ωB97X-D3(BJ) run on reaction CpRh(CO)2(g) + CH3CH2OH(g) → Rh(CH3CH2O)(CO)2(g) + C5H6(g) finished: distance between the Rh and C atoms of the reacting bond in the first reactant = 2.23 Å, Mayer's bond order for the reacting rhodium-carbon bond in the first-listed reactant = 1.68, Hirshfeld charge q_Rh in reactant 1 = 0.21 e, bond distance d(H–O) (reactant 2, reacting bond) = 0.96 Å, Mayer bond order of the second reactant's reacting hydrogen–oxygen bond = 0.98
HSE06 run on polar orthorhombic HfO2 [Pca21], Si–Si defect pair (Si_Hf–Si_Hf), charge -1, spin 1/2, about C1 symmetry, nucleus: O with 1 Si at 1.67 Å and 2 Hf at 2.05 to 2.24 Å, 1.67 Å from the atom with the most spin (remark: this charge is never the stable one; the electron may be partly the host's own) finished: smallest-magnitude principal value of the ¹⁷O hyperfine tensor = -37.3 MHz, oxygen-17 hyperfine interaction tensor eigenvalue with the middle absolute value = -38.0 MHz, ¹⁷O A-tensor eigenvalue of largest magnitude = -59.8 MHz, core correction A1c to the ¹⁷O Fermi-contact hyperfine coupling = 4.90 MHz
HSE06 run on β-Ga2O3, interstitial O, M_tot = 1 μ_B at q = +1, M_tot = 0 μ_B at q = 0 (remark: the host also self-traps holes; such barriers missed their lab check, and real ones can be far lower) finished: classical hole-capture energy barrier from the crossing of the configuration-coordinate curves, initial charge 0 = 0.00 eV, nonradiative hole capture barrier in the Marcus approximation, charge state 0 before capture = 0.00 eV
r2SCAN run on a-InGaO (In:Ga = 1:2), O atom (bonded to 3 In and 1 Ga at 1.89 to 2.36 Å), no defects, quench #4 (remark: such values missed their lab check; a learned potential made the glass; the sign means little, as η is near 1) finished: ¹⁷O QCC (C_Q) = -2.94 MHz, EFG tensor asymmetry = 0.99
ωB97X-D3(BJ) run on gaseous NbF5(OMe2), name: (dimethyl ether)pentafluoroniobium finished: net Hirshfeld charge on the Nb atom = 1.03 e, Hirshfeld q_min(F) = -0.26 e, most positive stockholder (Hirshfeld) charge of any F atom = -0.22 e, Hirshfeld charge on the Me₂O ligand = 0.24 e
HSE06 run on (V_O + N) near the interface of Al0.25Ga0.75N(0001) with overlying Al2O3, Al0.25Ga0.75N(000-1)/a-Al2O3, N face, interface 2, distance 1.1 Å into a-Al2O3 (remark: one site in one model; shallow levels aren't counted) finished: lowest-energy charge state with the Fermi level at the Al0.25Ga0.75N valence band edge = 1 e, most stable defect charge when the Fermi energy is at the bottom of the Al0.25Ga0.75N conduction band = -1 e
HSE06 run on interstitial O near the HfSiO4/Si(001) interface, 0.8 Å into the amorphous HfSiO4 from interface 2, the lower (001) face of Si against HfSiO4, bonded to 2 Hf at charge 0, bonded to 1 Hf + 1 Si at charge -2 (remark: one site in one model; the defect moves or rebonds away from this site; its depth differs with its charge) finished: total spin magnetisation in charge state -2 = 0.00 Bohr magnetons, nearest-neighbor distance of the O atom, to Si, charge state -2 = 1.592 Å, atomic charge of O in the intrinsic atomic orbital basis, charge state -2 = -0.86 e
r2SCAN ΔSCF run on a-GaZnO (Ga:Zn = 1:1), O atom (neighbours Ga at 1.83 Å (which has 4 O), Zn at 1.95 Å (4 O), Zn at 1.96 Å (4 O); 3.17 Å from the defect) at an O vacancy holding one H (charge -1; as H on metal; the missing O was bonded to 2 Ga and 1 Zn; nearest metals Ga at 1.8 Å, Ga at 1.8 Å, Zn at 2.4 Å, Zn at 3.0 Å and Zn at 3.3 Å) (remark: not checked against measurements; a learned potential made the glass; metals trap two of the electrons; without the cell's charged background, about 0.2 eV higher per unit of positive charge) finished: O 1s binding energy relative to the average for oxygen in the defect-free film = -0.55 eV
TASK on r2SCAN geometries run on heavily zinc-doped SiGe (F-43m, 1.5×10²¹ dopant atoms/cm³ on 6.25% of the germanium sites), ordered alloy, neutral dopants in a periodic supercell, undoped r2SCAN lattice parameters, without SOC (remark: not checked against measurements) finished: hole–dopant scattering potential (rms matrix element × cell volume) for states 0.80 Å⁻¹ apart and 0.36 eV from the band edge = 180 eV Å³
PBEsol run on α-cristobalite SiO2(101) surface with 4.9 single silanol groups per nm², band of the symmetric Si-C stretch of CH3 bonded to Si (mixed with the symmetric Si-O stretch of O bonded to two Si; one mode per cell) at the reacting site before the step O-SiMe3* + Al2Me6 → O-Al2Me5* + SiMe4 (earlier: SiMe3(NMe2) binds at O-H and loses NMe2 as HNMe2), cell covering 1.6 square nanometres finished: ⟨d⟩ of the stretching bonds = 1.864 Å
r2SCAN run on Nb diffusion in bulk hcp Ru (remark: this method missed its lab check) finished: migration energy of the substitutional niobium–ruthenium vacancy complex = 2.37 eV
r2SCAN on HSE06 geometries run on ZrSiO4 [I41/amd], La on Zr's site next to N on O's site, charge 0, spin 1, about Cs symmetry, nucleus: O with 1 Si at 1.58 Å, 1 Zr at 2.15 Å and 1 La at 2.47 Å, 2.67 Å from the atom with the most spin (remark: the ground state is unsure) finished: oxygen-17 quadrupole coupling constant (QCC) = -3.13 MHz, net spin within the atom's Voronoi cell = 0.036 electrons
HSE06 run on wurtzite AlN [P63mc], Sb on N's site, charge +3, spin 3/2, about C3v symmetry, nucleus: Al with 4 N at 1.84 to 1.96 Å and 1 Al at 2.55 Å, 4.62 Å from the atom with the most spin, mean of 3 alike (remark: the ground state is unsure; the isotropic part lacks core polarization) finished: aluminum-27 A-tensor principal value closest to zero = 2.44 MHz, principal ²⁷Al hyperfine coupling of second-largest magnitude = 2.60 MHz, principal ²⁷Al hyperfine coupling of largest magnitude = 5.45 MHz
HSE06 run on corundum (Al2O3), Hf–Ge defect pair (Hf_Al–Ge_Al), charge -1, spin 1/2, about C3 symmetry, nucleus: Al with 6 O at 1.86 to 1.99 Å, 3.33 Å from the atom with the most spin finished: ²⁷Al CQ = 2.49 MHz, asymmetry parameter of the electric-field-gradient (EFG) tensor = 0.00, net spin within the atom's Voronoi cell = 0.011 electrons, d-projected spin magnetization within the atom's PAW sphere = 0.001 electrons
r2SCAN on r2SCAN+rVV10 geometries run on bare TiN (100) substrate, surface Ti atom (bonded to 5 N, and to Cl and Ti of the adsorbate; level with the adsorbate-free surface's top heavy atom) beside the adsorbed product of the step TiCl4 → TiCl3* + Cl*, adsorption density 0.86 nm⁻² (remark: not fully relaxed in its magnetic state; the product may have lower forms) finished: Bader charge on Ti in the ground state = 1.75 e, net Bader charge of the core-ionized titanium atom, core-hole charge included = 1.39 e, on-site spin magnetic moment μs of Ti (ground state, no core hole) = 0.00 Bohr magnetons, spin moment on the titanium atom in the core-hole final state = 0.25 Bohr magnetons
r2SCAN run on additional S atom in a-W2N, in one cell, at the highest saddle of the easiest endless path, with nearby atoms W 2.28, W 2.28, W 2.32, W 2.36, N 2.40, N 2.58, W 2.86 Å away (remark: a learned potential made the glass) finished: atoms-in-molecules (AIM) net charge on the S atom = -0.99 e, est. partial vol. of S = 15.3 Å3, largest shift in a host atom's position (one tungsten atom) = 0.55 Å
HSE06 run on Ge dangling bond (backed by three O) with added O near the interface of GeO2 on Ge(001), 3.6 Å deep in a-GeO2, measured from interface 2 (remark: one site in one model; the passivant also bonds to other atoms; its rebonding leaves an atom further out short of a bond; this method missed its lab check) finished: Fermi contact coupling of 73Ge at the atom carrying the most spin, charge state 0 = -289.0 MHz
r2SCAN run on β-Ga2O3 (C2/m) with 8.33% Ta occupancy of the Ga sublattice (N_Ta = 3.2×10²¹ cm⁻³), ordered array of neutral impurities, 6 nearest-neighbor O, pure host's r2SCAN lattice, local symmetry Cs, spin-orbit coupling neglected (remark: the same calculation in HSE06 missed its lab check; the band is ill-defined, so it's taken as rigid; dopant states pin the Fermi level, so the carrier count is an estimate) finished: height of the Fermi level above the valence band top = 4.736 eV, doping-induced increase in optical bandgap = 1.777 eV
RPBE on r2SCAN geometries run on Mo3Si [Pm-3n], substitutional Ge on the Si site (remark: not checked against measurements) finished: dissolution energy of Ge with elemental bulk Ge and Si as reference states = 0.70 eV
r2SCAN on HSE06 geometries run on HfZrO4 [Pc], vacancy–Ga defect pair (Va_O–Ga_Hf), polar orthorhombic phase, Hf and Zr in alternate (001) planes, charge 0, spin 1/2, on the O site with 2 Hf and 1 Zr at a mean 2.11 Å, about C1 symmetry, nucleus: O with 1 Ga at 1.99 Å and 2 Zr at 2.01 to 2.13 Å, 1.99 Å from the atom with the most spin (remark: this charge is never the stable one; in a test radical the isotropic part was over 25% off the all-electron value) finished: ¹⁷O isotropic hyperfine coupling constant = -30.0 MHz, uniaxial hyperfine constant b of the oxygen-17 nucleus (A∥ = a + 2b) = -6.34 MHz
harmonic transition-state theory on optB88-vdW//rev-vdW-DF2 run on elementary step cyclo[CH(SiI2)CHCHCHCH]_ads → Cp_ads + SiI2_ads at the silicon/titanium-terminated Ti5Si3(0001) surface (remark: the same calculation in rev-vdW-DF2 missed its lab check on barriers; the program warned about an electronic state) finished: log10 of the backward rate constant in site⁻¹ s⁻¹ at 300 °C and unit coverages = -8.0
PBEsol ΔSCF on r2SCAN+rVV10 geometries run on clean Co(0001) surface, surface Co atom (bonded to 9 Co, and to I of the adsorbate; level with the adsorbate-free surface's top heavy atom; one of 7 alike) beside intact adsorbed HfI4, adsorption density 1.19 nm⁻² (remark: its lab check passed, but had no case like this; its calibration, in a metal, may not carry over; about the mean of a spin-split line) finished: Co 2p3/2 binding energy (referenced to the Fermi level, calibrated to one measured line) = 778.13 eV
PBEsol run on NiAl [Pm-3m], randomly placed B atoms on Al sites, 2.8 per 100 lattice sites, or 6% of the Al sites (remark: many defects may have changed form on relaxing) finished: N(EF) = 0.38 states/(eV atom)
G0W0@ωB97X-D3(BJ)//ωB97X-D3(BJ) run on gaseous Ru(C6H6)(cod), name: (benzene)(1,5-cyclooctadiene)ruthenium (remark: not checked against measurements) finished: binding energy of the occupied level numbered 7 from the HOMO, degenerate sets counted once = 10.7 eV, binding energy of the occupied level numbered 8 from the HOMO, degenerate sets counted once = 11.7 eV, binding energy of the occupied level numbered 9 from the HOMO, degenerate sets counted once = 11.9 eV, binding energy of the occupied level numbered 10 from the HOMO, degenerate sets counted once = 12.1 eV, binding energy of the occupied level numbered 11 from the HOMO, degenerate sets counted once = 12.8 eV, binding energy of the occupied level numbered 12 from the HOMO, degenerate sets counted once = 13.4 eV